Task: estimate the r2SCAN+rVV10 result for the ligand transfer F* + Sn(CH3)4 → CH3* + SnF(CH3)3, which hands CH3 to a top Si atom (originally bonded to 3 O and 1 F) on SiO2(101) (α-cristobalite) with 4.9 F nm⁻² (1.63 nm² surface cell).
Answer: C-Si separation at the saddle point (bond formed in the reaction) 2.05 angstrom, Sn-F separation at the saddle point (bond formed in the reaction) 2.41 angstrom, interatomic Sn-C distance in the activated complex (bond cleaved by the reaction) 2.49 angstrom, interatomic F-Si distance in the activated complex (bond cleaved by the reaction) 1.67 angstrom and minimum possible magnitude of the TS imaginary frequency 84 cm⁻¹